Computed values

Crystal; System; Theory; Remark; Result
ABC-type thermal ALD of Ni on Ni(111) (A = Ni(acac)2, B = CH3CH2I, C = H2); doses: 10 Pa for 2 s then 100 Pa for 10 s then 100 Pa for 10 s, with 5 s purges, acac: acetylacetonate; a mean-field microkinetic model on r2SCAN+rVV10//rev-vdW-DF2 (worse than guessing on published processes); "this model missed its lab check; the model has no sink for the precursor's carbon, so any that stays limits growth"; lower limit of the ALD temperature window (scanned from 50 to 400 °C) 200 °C
thermal ALD of Ru on Ru(10-11) from Ru(Me-amd)2(CO)2, then O2, then H2; doses: 10 Pa for 2 s then 100 Pa for 10 s then 100 Pa for 10 s, with 5 s purges, Me-amd: N,N'-dimethylacetamidinate; a mean-field microkinetic model on optB88-vdW//rev-vdW-DF2 (worse than guessing on published processes); "this model missed its lab check; the precursor already loosens a ligand as it lands; the model has no sink for the precursor's carbon, so any that stays limits growth; saturation is unsure, as dense layers rebuild the surface"; lower limit of the ALD temperature window (scanned from 50 to 400 °C) 100 °C
MoBr4/SiH3Cl thermal ALD process for MoSi2 on Si-terminated hexagonal MoSi2(10-11); doses: 10 Pa for 2 s then 100 Pa for 10 s, with 5 s purges; a mean-field microkinetic model on rev-vdW-DF2 (worse than guessing on published processes); "this model missed its lab check; growth from the precursor alone may be false; some by-products' volatility is assumed; saturation is unsure, as dense layers rebuild the surface; the precursor may go on decomposing, so the real window may end far lower; the film may be impure; a dose's limit may be the assumed depth at some temperatures"; "lower limit of the ALD temperature window (scanned from 50 to 400 °C) 300 °C; high-temperature end of the ALD window for a scan from 50 to 400 °C 400 °C"